Simulation summary

When NbRuFeIn (space group F4̄3m) (+3% biaxial strain in the (001) plane, other dimensions held) is calculated with r²SCAN, the strain energy is 39.17 meV/atom and the mean in-plane stress σ∥ (positive = tensile) is 12.89 GPa.

When Mo2Ni7 (space group C2/m) is calculated with SevenNet-l3i5 (machine-learned potential), the lowest optical phonon frequency at Γ (imaginary shown as negative) is 45.97 cm-1.